DFT results

We ran MACE-MPA-0 (machine-learned potential) on PtNi6Cu in P4/mmm and found that its bulk modulus is 197 GPa. When tetragonal Mg2HgZn2Te5 in I-4m2 is calculated with PET-OMat-S+D3(BJ) (machine-learned potential), the bulk modulus is 42 GPa.